Simulation summary

Compound, Case, Method, Remark, Result
"free-standing (110)-oriented film of polar orthorhombic HfO2 (Pmn21, 5 cation layers thick)", "hkl for a 3.4 × 5.1 × 3.8 Å cell, adsorbate-free, in-plane cell optimized, areas quoted as cleaved", one-shot HSE06 on r2SCAN+rVV10 orbitals and geometries, "not checked against measurements; the film left that phase as it relaxed, and what it became depends on the search", "surface excess energy per unit area relative to the parent crystal, averaged over both sides 1.064 J/m^2; relative energy with the bulk monoclinic (P21/c) phase set to zero 446.0 meV per cation"
free-standing (112) slab of tetragonal (P42/nmc) Hf0.5Zr0.5O2 with 8 cation layers, "indices based on a 3.6 × 3.6 × 5.2 Å unit cell, alternating Hf/Zr layers, 1 substitution(s) of 2 Cl for one O per 37 Å² on each side", PBEsol on r2SCAN+rVV10 geometries, "not checked against measurements; the film left that phase as it relaxed, and what it became depends on the search", "surface excess energy per unit area, averaged over the top and bottom surfaces and referenced to the crystal and free HCl and H2O at 0 K 0.362 J/m^2; E_rel w.r.t. bulk monoclinic P21/c, HCl(g) and H2O(g) at 0 K 210.3 meV per cation; absolute electrostatic potential energy difference between the vacuum regions on either side of the slab 0.00 eV"
unsupported 6-cation-layer (001) slab cleaved from ferroelectric o-ZrO2 (Pca21), "polar axis c, with 2 × (O added as a peroxide) on each face per 27 Å² cell, faces named by its polarization as cut", one-shot HSE06 on r2SCAN+rVV10 orbitals and geometries, "not checked against measurements; the film left that phase as it relaxed, and what it became depends on the search", "slab energy in excess of the bulk crystal and free O2 at 0 K, divided by the total area of both surfaces 1.792 J/m^2; energy with respect to the bulk monoclinic (P21/c) phase and isolated O2 at 0 K 559.8 meV per cation"